Q: What does transition-state theory on ωB97M-V//r2SCAN+rVV10 (no better than guessing on published processes) give for the initial uptake of tricarbonyl(trimethylenemethane)ruthenium after the inhibitor trimethoxy(propyl)silane (100 Pa; a layer with a one-molecule gap in each cell wherever it stays) on Si(100)-(2×1), with one H on each dimer atom versus amorphous SiO2 with 4.1 OH per nm² (precursor at 10 Pa) (remark: r2SCAN+rVV10 missed its lab check on sticking probabilities; first steps on ideal surfaces, not a film's selectivity; one patch of a glass that a learned potential made; the limits are for a further step that takes 1 s or no time; the reference surface relaxed to a lower form; the slab has a lower form; this approach missed its lab check on selectivity; uptake on H-terminated Si is rough)?
A: The lower bound for the base-10 logarithm of the ratio of uptake rates on H-passivated Si versus SiO$_2$ at 350 °C is -6.3 and the upper bound on log10 of the ratio of the uptake rate on H-terminated Si to that on SiO$_2$ at 350 °C is -3.5.